DFT results

calcium gallium silicide (Ca2GaSi3) (Pmm2) was studied in PET-OMAD-S (machine-learned potential), where its bulk modulus equals 59 GPa.
Hf3NbC4 (Pm-3m) was studied in HSE06 hybrid DFT (remark: without LO-TO splitting), where its top optical phonon equals 605 cm⁻¹.